Sc4GeTe3 in Cmmm, No. 65 / r2SCAN / average DOS within approximately ±0.4 eV of the Fermi level 0.496 states/eV per atom
PtCo2CuRuAl5 in Cm, No. 8 / BEEF-vdW / formation energy -0.45 eV/atom
magnesium zinc phosphide (MgZn2P2), (11-20) slab, roughly 8 angstroms thick, using the ordered phase's crystallographic axes, outermost zinc atoms replaced by cadmium / HISS+SOC / valence band maximum below the vacuum level 4.78 eV
Sc2SbTe in R-3m, No. 166, (11-20)-oriented surface, 6.2 Å thick film / PBEsol / E_surf 1.01 J/m²
hafnium germanide (Hf3Ge2) in P4/mbm, No. 127, point defect Mg_Hf (4-fold site), substituted fraction x = 1/18 / r2SCAN / a 7.099 angstrom / cell parameter along the c axis 3.717 angstrom / mean distance between the dopant and its 4 nearest neighbours 2.790 angstrom / relative change in volume per atom -0.058 %
Sc2S2Se in Immm, No. 71, (1 0 0)-oriented surface, 11.1 Å thick film / r2SCAN+SOC (remark: doubtful: it includes the strain energy of another functional's geometry) / E_surf 1.02 J/m²
iridium indium oxide (IrInO4) in P2/c, No. 13, point defect Va_In^{×}, relative to the pure elements, supercell of 24 atoms / rev-vdW-DF2 (remark: doubtful: it includes the strain energy of another functional's geometry) / energy of formation 4.38 eV
hafnium aluminum boride (Hf2AlB6), (10-10) slab, ~9 Å thick ({11-20} of the parent hexagonal lattice) / r2SCAN / work function φ 4.29 eV
indium nickel oxide (InNiO3) in R3c, No. 161, (11-20)-oriented surface, 10.4 Å thick film / r2SCAN / E_surf 1.32 J/m²
mercury zinc telluride (HgZn2Te3) in Cm, No. 8, point defect Va_Te^{×} (site 4 of 6), 36 atoms/cell / revPBE0 / calculated largest energy gap near the Fermi level 2.455 eV / calculated E_LUMO − E_HOMO 2.455 eV
Y3ZnGa2 intermetallic in P-3m1, No. 164, (10-10)-oriented surface, 4.3 Å thick film / HSE06 / calculated E_gap 0.00 eV
barium cadmium sulfide (BaCdS2) in Pnma, No. 62, point defect Tl_Cd, substituted fraction x = 1/8 / r2SCAN / largest local magnetic moment (spin contribution) 0.190 Bohr magnetons
NaO4I in C2/c, No. 15, (0 0 1)-oriented surface, 5.9 Å thick film / MACE-MPA-0 (machine-learned potential) / E_surf 0.15 J/m²
Nb2Pt, (101) film, about 12 Å thick, with Hf for the outermost Nb / HSE06 / work function φ 4.03 eV
Hf5Zn intermetallic in Cmmm, No. 65 / HSE06 / calculated E_gap 0.00 eV
La2Ga2Te2SeS in Pm, No. 6 / PBEsol / formation energy -1.22 eV/atom
nickel bismuth fluoride (NiBiF5) in C2/c, No. 15 / PBEsol (remark: not the ground state) / largest local magnetic moment (spin contribution) 1.668 Bohr magnetons
KPbBi intermetallic in P63mc, No. 186, (10-10)-oriented surface, 8.1 Å thick film / MVS (remark: doubtful) / work function φ 3.71 eV
calcium indium oxide (Ca4In2O) in I41/amd, No. 141 / PBEsol / single-crystal elastic constant C33 78.04 GPa / single-crystal elastic constant C44 44.69 GPa / isotropic Poisson ratio (VRH) 0.196 / polycrystalline longitudinal sound velocity 4.828 km/s / aggregate shear-wave velocity VS 2.969 km/s / ΘD (elastic) 341.8 K
Mo2SSe2Te in Cm, sheet, 1 layer / rVV10 / formation energy -0.48 eV/atom
barium ruthenium iridium germanide (BaRuIrGe2) in I-4m2, No. 119, (1 0 0)-oriented surface, 17.1 Å thick film / r2SCAN / mean nearest-neighbour distance 2.604 angstrom / film thickness t from the outermost nuclear positions 15.46 angstrom / separation of the closest pair of atoms 2.326 angstrom
CaPtAl intermetallic, (10-10) slab, roughly 12 angstroms thick, using the ordered phase's crystallographic axes, outermost calcium atoms replaced by magnesium / N12 / work function φ 3.46 eV
LaAl3S6 in R3 / PBEsol / calculated E_gap 1.96 eV
Pb2HgSnTe4 in P2/m / HSE06 (remark: doubtful: it includes the strain energy of another functional's geometry) / formation energy -0.29 eV/atom
zirconium zinc nitride (Zr3Zn3N) in Fd-3m, No. 227 / AM05 / average DOS within approximately ±0.4 eV of the Fermi level 0.659 states/eV per atom
indium gallium aluminum nitride (InGaAl3N5) in Cm, No. 8 / HSE06 / calculated largest energy gap near the Fermi level 3.124 eV / calculated E_LUMO − E_HOMO 3.124 eV
MgAu4CuAl2 intermetallic in R-3m, No. 166, (10-10)-oriented surface, 5.1 Å thick film / vdW-DF-cx (remark: doubtful: it includes the strain energy of another functional's geometry) / E_surf 1.38 J/m²
Sc3Cu4Si4 in C2/m, neutral Cu vacancy, 33-atom cell / r2SCAN / average DOS within approximately ±0.4 eV of the Fermi level 0.288 states/eV per atom
D019 WIr3 in P63/mmc, No. 194, point defect Nb_W, substituted fraction x = 1/6 / vdW-DF-cx / average DOS within approximately ±0.4 eV of the Fermi level 0.523 states/eV per atom
AgNi3PdSn intermetallic in R3m, No. 160 / PBEsol / average DOS within approximately ±0.4 eV of the Fermi level 1.096 states/eV per atom
Ti4RuIr7Al4 intermetallic in I41/amd, No. 141, dopants on mutually distant sites / HSE06 (remark: doubtful: it includes the strain energy of another functional's geometry) / energy change ΔE on forming the pair from isolated defects 0.092 eV
MgHfZn2 intermetallic in Fm-3m, No. 225, point defect Cd_Mg, substituted fraction x = 1/8 / r2SCAN+SOC / average DOS within approximately ±0.4 eV of the Fermi level 0.308 states/eV per atom